Simulation summary

| compound | system | theory | remark | result |
|---|---|---|---|---|
| amorphous SiO2 with 4.1 OH/nm² | reaction OH* + PhCOOH → C7H5O2* + H2O (PhCOOH = benzoic acid), 1.45 nm² cell | rev-vdW-DF2//r2SCAN+rVV10 | r2SCAN+rVV10 missed its lab check on barriers; an unconfirmed saddle; one patch of a glass that a learned potential made; the slab has a lower form | activation barrier relative to the adsorbed state 1.13 eV; saddle-point energy relative to the isolated reactants -0.22 eV |
| surface decomposition of SiBr3Cl* to SiBr3* + Cl* on the Si termination of Mo3Si(110) | - | r2SCAN+rVV10//rev-vdW-DF2 | the same calculation in rev-vdW-DF2 missed its lab check; DFT didn't follow the whole path | energy barrier for the surface reaction from the adsorbed initial state 0.29 eV; E_TS − E(gas-phase reactant) -0.37 eV |
| surface reaction MoHCl3_ads → MoCl3_ads + H_ads on single-crystal Mo(110) | - | harmonic transition-state theory on rev-vdW-DF2 | this method missed its lab check on barriers; further bonds break past the saddle | 200 °C forward rate constant, log10(k/s⁻¹) 7.0; 300 °C forward rate constant, log10(k/s⁻¹) 8.2; 400 °C forward rate constant, log10(k/s⁻¹) 9.0; log10 of the reverse rate constant in s⁻¹ at 300 °C, per site at unit coverages 12.4 |
| otherwise bare Si(001)-(2×1) | reaction BH* → B* + H* (decomposition of an adsorbed fragment; the group's H moves to a surface Si atom that is two bonds from its site) bridging the two atoms of one dimer (Si and Si), 2.36 nm² cell | r2SCAN+rVV10 | - | H-Si internuclear distance across the new bond in the optimized product structure 1.49 Å |